Simulation summary

[r²SCAN] TlPtBiO6 (P312): density = 9.813 g/cm³, mean distance to the nearest neighbour = 2.050 Å, lattice constant a = 5.433 Å, lattice constant c = 4.663 Å, mean distance from the Bi site to its 6 nearest neighbours = 2.133 Å
[r²SCAN] tetragonal Au7Pt (No. 139): density = 18.98 g/cm³, mean distance to the nearest neighbour = 2.868 Å, lattice constant a = 4.154 Å, mean distance from the Pt site to its 12 nearest neighbours = 2.886 Å
[r²SCAN] cubic ZrTl6 (No. 225): density = 11.10 g/cm³, mean distance to the nearest neighbour = 3.266 Å, lattice constant a = 9.239 Å, mean distance from the Tl site to its 10 nearest neighbours = 3.266 Å
[r²SCAN] Ge3Sn (Fm-3m): density = 6.759 g/cm³, mean distance to the nearest neighbour = 2.995 Å, lattice constant a = 6.916 Å, mean distance from the Ge site to its 8 nearest neighbours = 2.995 Å
[r²SCAN] RhFe7 (Fm-3m): density = 8.172 g/cm³, mean distance to the nearest neighbour = 2.608 Å, lattice constant a = 7.377 Å, mean distance from the Fe site to its 12 nearest neighbours = 2.608 Å
[GGA-PBEsol] orthorhombic LiTaS3 (No. 62): density = 5.182 g/cm³, mean distance to the nearest neighbour = 2.354 Å, lattice constant a = 6.007 Å, lattice constant b = 10.92 Å, lattice constant c = 5.550 Å, mean distance from the S site to its first shell of neighbours = 2.442 Å
[GGA-PBEsol] hexagonal NbAuGa (No. 187): density = 12.16 g/cm³, mean distance to the nearest neighbour = 2.661 Å, lattice constant a = 4.378 Å, lattice constant c = 2.959 Å, mean distance from the Nb site to its 14 nearest neighbours = 2.933 Å
[r²SCAN] orthorhombic LaLuSi2 (No. 38): density = 6.659 g/cm³, mean distance to the nearest neighbour = 2.750 Å, lattice constant a = 3.878 Å, lattice constant b = 4.382 Å, lattice constant c = 10.86 Å, mean distance from the La site to its 7 nearest neighbours = 3.100 Å
[r²SCAN] tetragonal FeMnPt4Ni4 (No. 99) (remark: not the ground state): density = 14.25 g/cm³, mean distance to the nearest neighbour = 2.577 Å, lattice constant a = 2.747 Å, lattice constant c = 17.39 Å, mean distance from the Mn site to its 12 nearest neighbours = 2.725 Å
[r²SCAN] Y5Pt4 (C2/m): density = 9.380 g/cm³, mean distance to the nearest neighbour = 2.881 Å, lattice constant a = 10.43 Å, lattice constant b = 3.784 Å, lattice constant c = 11.38 Å, β of the conventional cell = 105.2 °
[GGA-PBEsol] HfSiTe (P4/nmm): density = 8.818 g/cm³, mean distance to the nearest neighbour = 2.745 Å, lattice constant a = 3.642 Å, lattice constant c = 9.489 Å, mean distance from the Te site to its 4 nearest neighbours = 2.890 Å [experimental value: density 8.47 g/cm³ (calculated from lattice parameters), a = 3.67, c = 9.73 Å]
[r²SCAN] tetragonal Rb5AgO2Te (No. 123): density = 3.745 g/cm³, mean distance to the nearest neighbour = 2.666 Å, lattice constant a = 5.662 Å, lattice constant c = 9.610 Å, mean distance from the Rb site to its 2 nearest neighbours = 2.836 Å
[GGA-PBEsol] rhombohedral Ba4MgIn3 (No. 166): density = 5.172 g/cm³, mean distance to the nearest neighbour = 3.599 Å, lattice constant a = 5.928 Å, lattice constant c = 29.06 Å, mean distance from the Ba site to its first shell of neighbours = 3.776 Å
[r²SCAN] BeHgSnSe4 (I-4): density = 5.830 g/cm³, mean distance to the nearest neighbour = 2.359 Å, lattice constant a = 5.864 Å, lattice constant c = 10.67 Å, mean distance from the Sn site to its 4 nearest neighbours = 2.557 Å
[r²SCAN] tetragonal CdCuZn2Se4 (No. 121): density = 5.499 g/cm³, mean distance to the nearest neighbour = 2.438 Å, lattice constant a = 5.691 Å, mean distance from the Cd site to its 4 nearest neighbours = 2.635 Å
[r2SCAN+rVV10] KInBiH (P3m1): density = 5.331 g/cm³, mean distance to the nearest neighbour = 2.334 Å, lattice constant a = 4.684 Å, lattice constant c = 5.964 Å, mean distance from the K site to its 3 nearest neighbours = 2.770 Å
[r²SCAN] Hf4Se3S (C2): density = 10.85 g/cm³, mean distance to the nearest neighbour = 2.664 Å, lattice constant a = 4.970 Å, lattice constant b = 12.18 Å, lattice constant c = 4.969 Å, β of the conventional cell = 90.18 °
[r²SCAN] trigonal Sr2BO3Br (No. 150): density = 3.313 g/cm³, mean distance to the nearest neighbour = 1.949 Å, lattice constant a = 5.126 Å, lattice constant c = 6.916 Å, mean distance from the Sr site to its 3 nearest neighbours = 2.339 Å
[GGA-PBEsol] cubic AgCr4MnSe8 (No. 216), -2.4% biaxial strain in the (001) plane: density = 5.864 g/cm³, mean distance to the nearest neighbour = 2.455 Å, shortest distance from Ag to its first shell of neighbours = 2.501 Å, longest distance from Ag to its first shell of neighbours = 2.501 Å, strain normal to the (001) plane = 3.127 %
[r²SCAN] tetragonal Pb2TeSe (No. 123): density = 8.791 g/cm³, mean distance to the nearest neighbour = 3.365 Å, lattice constant a = 5.495 Å, lattice constant c = 3.884 Å, mean distance from the Pb site to its 8 nearest neighbours = 3.365 Å
[GGA-PBEsol] MgCo2Ge (P4/mmm): density = 7.456 g/cm³, mean distance to the nearest neighbour = 2.497 Å, lattice constant a = 3.995 Å, lattice constant c = 2.997 Å, mean distance from the Ge site to its 14 nearest neighbours = 2.662 Å
[r²SCAN] tetragonal LaFe2CoC (No. 123): density = 7.622 g/cm³, mean distance to the nearest neighbour = 2.229 Å, lattice constant a = 4.110 Å, lattice constant c = 4.146 Å, mean distance from the La site to its 12 nearest neighbours = 2.915 Å
[HSE] rhombohedral Sr2AuP (No. 160): density = 5.154 g/cm³, mean distance to the nearest neighbour = 3.096 Å, lattice constant a = 4.450 Å, lattice constant c = 22.72 Å, mean distance from the Sr site to its 6 nearest neighbours = 3.204 Å
[r²SCAN] cubic TiAl3N4 (No. 221): density = 4.428 g/cm³, mean distance to the nearest neighbour = 2.054 Å, lattice constant a = 4.108 Å, mean distance from the Ti site to its 6 nearest neighbours = 2.054 Å
[r²SCAN] Cd4SSeTe2 (Cmmm): density = 6.747 g/cm³, mean distance to the nearest neighbour = 2.904 Å, lattice constant a = 8.290 Å, lattice constant b = 11.70 Å, lattice constant c = 4.139 Å, mean distance from the Cd site to its 6 nearest neighbours = 2.928 Å
[r²SCAN] NiAgSn6 (P3): density = 7.521 g/cm³, mean distance to the nearest neighbour = 2.609 Å, lattice constant a = 6.433 Å, lattice constant c = 16.24 Å
[r²SCAN] rhombohedral P13C2 (No. 166): density = 2.667 g/cm³, mean distance to the nearest neighbour = 1.961 Å, lattice constant a = 8.258 Å, lattice constant c = 13.50 Å, mean distance from the P site to its first shell of neighbours = 2.595 Å
[GGA-PBEsol] monoclinic Pd6CuIn2 (No. 12): density = 11.24 g/cm³, mean distance to the nearest neighbour = 2.654 Å, lattice constant a = 7.521 Å, lattice constant b = 4.507 Å, lattice constant c = 8.129 Å, β of the conventional cell = 93.10 °
[r²SCAN] tetragonal ZrCoGa5 (No. 123): density = 7.464 g/cm³, mean distance to the nearest neighbour = 2.549 Å, lattice constant a = 4.097 Å, lattice constant c = 6.610 Å, mean distance from the Zr site to its 12 nearest neighbours = 2.885 Å
[HSE06+D3] triclinic C4H9NO2Te (No. 2): density = 2.298 g/cm³, mean distance to the nearest neighbour = 1.175 Å, lattice constant a = 5.219 Å, lattice constant b = 5.491 Å, lattice constant c = 12.53 Å, mean distance from the Te site to its first shell of neighbours = 1.662 Å
[r²SCAN] orthorhombic TaTiP (No. 62): density = 9.685 g/cm³, mean distance to the nearest neighbour = 2.485 Å, lattice constant a = 6.492 Å, lattice constant b = 3.432 Å, lattice constant c = 7.996 Å, mean distance from the Ti site to its 12 nearest neighbours = 2.779 Å
[GGA-PBEsol] hexagonal Ba2PtCoSb2 (No. 187): density = 7.593 g/cm³, mean distance to the nearest neighbour = 2.905 Å, lattice constant a = 4.474 Å, lattice constant c = 9.741 Å, mean distance from the Co site to its 3 nearest neighbours = 2.583 Å